Calculated properties

We ran r²SCAN molecular dynamics on the recoil ejection of P from the surface of pristine InP(110) (one trajectory with 6.791 eV imparted along the outward normal to P lying 0.01 Å below the uppermost atom and held to the surface by 3 P-In bonds, 1.47 nm² surface cell at 0 K) and found that its upward displacement of the P atom at 100.95 fs is 3.56 Å.